Crystal; Space group; Method; Average Lu-site bond length (7 nearest neighbors) [Å]
LaLuO3; P21/m; GGA-PBE; 2.347